DFT results

formula & symmetry & system & functional & remark & result \\
\hline
monoclinic hafnium oxide & P21/c & defect pair of substitutional Sc on the Hf site and substitutional W on the Hf site, charge +2, spin 1/2, about C1 symmetry, nucleus: O with 3 Hf at 2.03 to 2.16 Å, 2.75 Å from the atom with the most spin & HSE06 & - & isotropic ¹⁷O hyperfine coupling a -9.26 MHz; axial ¹⁷O hyperfine coupling b (A∥ = a + 2b) -10.0 MHz; quadrupole coupling eQVzz/h of ¹⁷O -1.29 MHz; field-gradient asymmetry η 0.53; net spin on the atom (in its Voronoi cell) 0.057 electrons; net s spin on the atom (in its PAW sphere) 0.002 electrons \\
α-Al2O3 & R-3c & Hf on Al's site next to Y on Al's site, charge 0, spin 1/2, about C3 symmetry, nucleus: O with 4 Al at 1.86 to 1.99 Å, 3.42 Å from the atom with the most spin, mean of 3 alike & r²SCAN on HSE06 geometries & in a test radical the isotropic part was over 25% off the all-electron value & isotropic ¹⁷O hyperfine coupling a -2.97 MHz; axial ¹⁷O hyperfine coupling b (A∥ = a + 2b) -0.58 MHz \\